A V(Nb)^{×} center (site 5 of 5) in Nb12PtSn3 (Pmmm) (32-atom supercell, elemental reference states) was studied in PET-OMAD-S (machine-learned potential), where its formation energy equals 2.09 eV.
Within DFT-LDA, Co5Ag2Cu (P3m1) is found to have an electronic density of states near the Fermi level (within about 0.4 eV) of 0.976 states/eV per atom, a spin polarization P close to the Fermi level of -53.22 % and a largest single-site spin moment (m_max) of 1.587 μ_B.
Li substituting for Ga (12-fold site) in ZrIrGa5 (P4/mmm) (1 in 20) was studied in GGA-PBEsol (remark: doubtful), where its substitution energy E_sub equals -0.33 eV.
Within vdW-DF-C09, an As(S) center in CrAg3S4 (I-42m) (1 out of 16) (remark: doubtful: it includes the strain energy of another functional's geometry) is found to have a substitution energy E_sub of 1.73 eV.
A S(Se) center in P2Se (P2_1/m) (1 out of 8) was studied in r²SCAN+D3(BJ), where its substitution energy E_sub equals -0.25 eV.
An O(N) center in Hf2CN (I4_1/amd) (1 out of 8) was studied in GGA-PBEsol, where its substitution energy E_sub equals -1.40 eV.
A 2D sheet of MgSn3O4 (C2/m) (2-layer-thick film) was studied in HSEsol, where its electron affinity equals 2.89 eV.
The (100) surface plane of Mg5Zn4 (I4/mmm) (t_film = 17.5 Å) was studied in GGA-PBEsol, where its electronic density of states near the Fermi level (within about 0.2 eV) equals 0.399 states/eV per atom.
Zr substituting for Ta (6-fold site) in Ta3ZnC2 (P63/mmc) (1 in 24) was studied in HSE12, where its electronic density of states near the Fermi level (within about 0.4 eV) equals 0.271 states/eV per atom.
Within HSE, the (100) surface plane of Ir2CoZn (I-4m2) (t_film = 5.5 Å) is found to have a magnetic moment per atom of 0.69 μ_B/atom.
Within GGA-PBEsol, the (010) surface plane of Mg2CdZnSe4 (Cm) (t_film = 10.4 Å) is found to have a surface formation energy of 0.38 J m⁻².
Ta4WMn5 (P4/mmm) was studied in GGA-PBEsol, where its V/N equals 13.7 A^3/atom.
Fe2CoPd3 (P4/mmm) was studied in SevenNet-l3i5 (machine-learned potential), where its V/N equals 13.9 A^3/atom.
Within r²SCAN, Hf3TiZr4O4 (P3m1) is found to have an electronic density of states near the Fermi level (within about 0.4 eV) of 0.296 states/eV per atom, a Voigt–Reuss–Hill shear modulus of 106.0 GPa, a modulus of elasticity (Hill average) of 265.6 GPa, a stiffness matrix element C11 of 325.1 GPa, a stiffness matrix element C12 of 95.73 GPa and a stiffness matrix element C13 of 115.2 GPa.
Within GGA-PBEsol, Zn substituting for Ti in A15 Ti3Ir (Pm-3n) (4.17% Zn) is found to have an electronic density of states near the Fermi level (within about 0.4 eV) of 1.228 states/eV per atom.
ZrTi2Fe3 (P4/mmm) was studied in EAM (force field), where its stiffness matrix element C44 equals 88.91 GPa, its Poisson's ratio ν_H in the Hill approximation equals 0.328, its polycrystalline longitudinal sound velocity equals 5.612 km s⁻¹, its polycrystalline transverse sound velocity equals 2.840 km s⁻¹ and its elastic Debye temperature θ_D equals 388.2 K.
Within r²SCAN, a neutral Sc vacancy in ScNi4Au (F-43m) (24-atom cell, from the pure elements) is found to have a formation energy of 5.19 eV.
Within SevenNet-0 (machine-learned potential), Fe2S3 (R-3c) (remark: doubtful: it relaxed to a cell whose proportions differ from the given one's by over 8%) is found to have a V/N of 14.1 A^3/atom.
Sn substituting for Sb in La4SbSe3 (I4/mmm) (1 in 5) was studied in HSE, where its electronic density of states near the Fermi level (within about 0.4 eV) equals 0.418 states/eV per atom.
Within rev-vdW-DF2, the (001) surface plane of Ba2Ag2S2Se (C2/m) (t_film = 17.8 Å) is found to have an ionization potential of 4.55 eV.
Co substituting for Si in NiSi (Pmmn) (6.25% Co) was studied in GGA-PBEsol, where its electronic density of states near the Fermi level (within about 0.4 eV) equals 0.313 states/eV per atom, its spin polarization P close to the Fermi level equals -12.82 %, its total spin moment per cell equals 1.056 μ_B and its largest single-site spin moment (m_max) equals 0.803 μ_B.
A H(i)^{×} center in Sr2AgSn5 (I4mm) (supercell of 32 atoms) was studied in GGA-PBEsol, where its electronic density of states near the Fermi level (within about 0.4 eV) equals 0.409 states/eV per atom.
Within HSE, a neutral Cu-on-Zn antisite in Ti3CuZn2 (P4/mmm) (24-atom cell, from the pure elements) (remark: doubtful: it includes the strain energy of another functional's geometry) is found to have a formation energy of 0.48 eV.
Pd substituting for Al (site 2 of 2) in D022 TaAl3 (I4/mmm) (1 in 27) was studied in TM (remark: doubtful: it includes the strain energy of another functional's geometry), where its substitution energy E_sub equals -0.34 eV.